Calculated properties

Au3Ag2In3 in P63/mcm, Ni substituting for Ag, 1 in 8; BEEF-vdW; N(E) within ~0.4 eV of EF 0.322 states/eV per atom
intermetallic Ti5Rh3 in P4/mmm; DFT-HSE06; N(E) within ~0.4 eV of EF 0.475 states/eV per atom
intermetallic Sc4FeRh3 in I4/mmm, neutral Fe vacancy, 32-atom simulation cell; DFT-PBEsol; N(E) within ~0.4 eV of EF 0.473 states/eV per atom
intermetallic Au4Ag3CdIn in Cm; LDA (VWN); N(E) within ~0.4 eV of EF 0.306 states/eV per atom
1T-niobium diselenide in P-3m1; HISS; N(E) within ~0.4 eV of EF 0.442 states/eV per atom
lanthanum copper oxide (LaCu2O4) in I41/a, neutral O vacancy, 28-atom simulation cell; r2SCAN+D4; N(E) within ~0.4 eV of EF 0.228 states/eV per atom; spin polarization ratio near the Fermi energy 44.32 %; total spin moment ms of the cell 4 Bohr magnetons; maximum site-projected spin moment 0.508 Bohr magnetons
intermetallic Sc5PtPd2 in Fmmm, neutral Pd vacancy, 32-atom simulation cell; DFT-r2SCAN; N(E) within ~0.4 eV of EF 1.063 states/eV per atom
lithium lanthanum germanide (LiLaGe2) in Pnma, Al dopant on a Ge site (4-fold site), 1-in-16 replacement; DFT-HSE06; N(E) within ~0.4 eV of EF 0.214 states/eV per atom
In4N2AsSb in Pmm2, neutral Sb vacancy, 32-atom simulation cell; PBEsol+D3; N(E) within ~0.4 eV of EF 0.233 states/eV per atom
intermetallic Ta3Mo13 in Amm2, Hf dopant on a Ta site (site 1 of 2), 1-in-6 replacement; DFT-PBEsol; N(E) within ~0.4 eV of EF 0.533 states/eV per atom
Sn3Ge8Si3 in Cm, In dopant on a Ge site (site 5 of 8), 1-in-16 replacement; DFT-HSE06; N(E) within ~0.4 eV of EF 0.124 states/eV per atom
LaY5Sb3As3 in Cm; MS-PBEl; N(E) within ~0.4 eV of EF 0.139 states/eV per atom
scandium cobalt nickel carbide (ScCo2NiC) in P4/mmm, neutral Ni vacancy, 30-atom simulation cell; DFT-r2SCAN; N(E) within ~0.4 eV of EF 0.563 states/eV per atom
intermetallic TiTaCo2Al4 in P4mm, Hf dopant on a Ta site, 1-in-4 replacement; r2SCAN+rVV10; N(E) within ~0.4 eV of EF 0.630 states/eV per atom
hafnium titanium nickel silicide (HfTi3Ni3Si5) in Pm; DFT-r2SCAN; N(E) within ~0.4 eV of EF 0.624 states/eV per atom
Ti2V2GeSi in P4mm; r2SCAN+SOC; N(E) within ~0.4 eV of EF 0.553 states/eV per atom
gold silver gallium antimonide (Au7AgGa2Sb2) in I4/mmm, neutral C interstitial, 24-atom simulation cell; DFT-PBEsol; N(E) within ~0.4 eV of EF 0.370 states/eV per atom
intermetallic YIn7 in Fm-3m, Mg dopant on an In site (next to 12 In), 1-in-28 replacement; HISS; N(E) within ~0.4 eV of EF 0.404 states/eV per atom
intermetallic TiIr2RhAl4 in R-3m, In dopant on an Al site (8-fold site), 1-in-16 replacement; r2SCAN+D3(BJ) (remark: not the ground state); N(E) within ~0.4 eV of EF 0.428 states/eV per atom; spin polarization ratio near the Fermi energy 56.74 %; total spin moment ms of the cell 7.344 Bohr magnetons; maximum site-projected spin moment 1.231 Bohr magnetons
intermetallic HfCuZn4 in Cmmm; GAM; N(E) within ~0.4 eV of EF 0.368 states/eV per atom
francium platinum fluoride (FrPtF6) in R-3m, Ag dopant on a Pt site, 1-in-4 replacement; mBEEF; N(E) within ~0.4 eV of EF 0.752 states/eV per atom
strontium palladium platinum antimonide (Sr2PdPt3Sb4) in P-4m2; r2SCAN+SOC; N(E) within ~0.4 eV of EF 0.460 states/eV per atom
Sc2Ni12P7 in P-6, Hf substituting for Sc (15-fold site), 1 in 4; r2SCAN+SOC; N(E) within ~0.4 eV of EF 0.494 states/eV per atom
B2 PdCu; DFT-HSE06; N(E) within ~0.4 eV of EF 0.328 states/eV per atom